Computed values

Calculations on B2 AuCd (Pm-3m) with DFT (r2SCAN) yield a λ at the reflectance dip of 690 nm and a reflectivity at the dip of 75 %.
With DFT (r2SCAN), we obtain for ScHfNb2C4 (#160) a λ at the reflectance dip of 440 nm and a reflectivity at the dip of 38 %.
With DFT (r2SCAN), we obtain for Zr2IrPt5 (#55) a λ at the reflectance dip of 580 nm and a reflectivity at the dip of 52 %.
With DFT (r2SCAN), we obtain for Zr2GeN (#194) a λ at the reflectance dip of 630 nm and a reflectivity at the dip of 51 %.
With DFT (r2SCAN), we obtain for SrIn6Sn4 (#187) a λ at the reflectance dip of 580 nm and a reflectivity at the dip of 72 %.
With DFT (r2SCAN), we obtain for MgAg2Sb (#139) a λ at the reflectance dip of 500 nm and a reflectivity at the dip of 51 %.
Calculations on Ba2AgAl (#11) with DFT (r2SCAN) yield a λ at the reflectance dip of 400 nm and a reflectivity at the dip of 39 %.
With DFT (r2SCAN), we obtain for Ba2AgAl2 (#15) a λ at the reflectance dip of 410 nm and a reflectivity at the dip of 47 %.
With DFT (r2SCAN), we obtain for Fe3Co3Ni2 (Immm) a λ at the reflectance dip of 510 nm and a reflectivity at the dip of 53 %.
Calculations on DyCu2Ge2 (#139) with DFT (r2SCAN) yield a λ at the reflectance dip of 510 nm and a reflectivity at the dip of 44 %.
With DFT (r2SCAN), we obtain for LaNiCuIn5 (Imm2) a λ at the reflectance dip of 490 nm and a reflectivity at the dip of 58 %.
Calculations on Ca3Rh4Ga4 (I-43m) with DFT (r2SCAN) yield a λ at the reflectance dip of 500 nm and a reflectivity at the dip of 43 %.
With DFT (r2SCAN), we obtain for TmNiC2 (#38) a λ at the reflectance dip of 420 nm and a reflectivity at the dip of 31 %.
Calculations on Sr2Ca5Sn3N2 (#65) with DFT (r2SCAN) yield a λ at the reflectance dip of 700 nm and a reflectivity at the dip of 35 %.
With DFT (r2SCAN), we obtain for YCo2Si2 (I4/mmm) a λ at the reflectance dip of 500 nm and a reflectivity at the dip of 38 %.
With DFT (r2SCAN), we obtain for HfMoAl6 (#123) a λ at the reflectance dip of 560 nm and a reflectivity at the dip of 48 %.